Calculations on zircon-type LuVO4 (I41/amd) (-3% biaxial strain in the (001) plane) with HSE06 yield a perpendicular strain ε_⊥ along the (001) normal of 1.985 %.
With HSE06, we obtain for Ba2GeTe3 (P-3m1) (constrained to the Ba2SnTe3 lattice) a calculated energy band gap of 1.79 eV.